Simulation summary

Within HSE06, the (11-20) surface of YScSe2 (space group P-3m1) (9.5 Å film) is found to have a work function of 2.72 eV.

Within r2SCAN+rVV10, a (010)-oriented surface of Ba₂SrAg (space group Pnma, #62) (5.5 Å slab) is found to have a work function of 2.33 eV.

Within vdW-DF2, a (110)-oriented surface of Fe₅Al₄Si (space group P4/mmm, #123) (4.0 Å slab) is found to have a work function of 4.62 eV.

A (11-20)-oriented surface of La₂SbSe (space group R-3m, #166) (4.4 Å slab) was studied in r2SCAN+SOC, where its work function equals 2.76 eV.

A (10-11)-oriented surface of RuNi₂Cu₂ (space group R-3m, #166) (4.4 Å slab) was studied in r2SCAN, where its work function equals 4.66 eV.

Within PBEsol, a (100) surface slab of VRh₂ (roughly 10 Å in thickness, outermost Rh sites occupied by Pt) is found to have a work function of 4.89 eV.

The (001) surface of RhAsP (space group P21/c) (5.5 Å film) was studied in HSE06, where its work function equals 5.01 eV.

Within PBEsol, a (10-10)-oriented surface of HfZr₂C₃ (space group P-3m1, #164) (11.4 Å slab) is found to have a work function of 3.60 eV.

Within HISS, a (10-11)-oriented surface of Pd₂AgSn₄ (space group R-3m, #166) (11.2 Å slab) is found to have a work function of 4.46 eV.

A (100) surface slab of CaPd₄In₂ (film thickness ~12 Å, plane indexed on the ordered lattice, Sr replacing the outermost Ca atoms) was studied in PBEsol, where its work function equals 3.41 eV.

Within r2SCAN+SOC, a (001)-oriented surface of SrPd₄Si₂ (space group P4₂/mnm, #136) (5.6 Å slab) is found to have a work function of 3.72 eV.

Within LDA, a (11-20)-oriented surface of MgYAu₂Zn₂ (space group P-3m1, #164) (4.4 Å slab) is found to have a work function of 3.79 eV.

Within r2SCAN+SOC, a (001)-oriented surface of Nb₂W₈Mo (space group C2/m, #12) (13.7 Å slab) is found to have a work function of 3.89 eV.

A (010) surface slab of NiYb (roughly 10 Å in thickness, outermost Ni sites occupied by Pt) was studied in r2SCAN (remark: doubtful), where its work function equals 3.50 eV.

A (11-20)-oriented surface of CoPtNiSi₃ (space group R3m, #160) (7.4 Å slab) was studied in r2SCAN+rVV10 (remark: doubtful: the cells may differ in a second way, such as a distortion that only some of them made, so their differences needn't come from the stated change), where its work function equals 4.95 eV.

A (10-10)-oriented surface of ZrCoZn (space group P-62m, #189) (5.9 Å slab) was studied in MVS, where its work function equals 3.76 eV.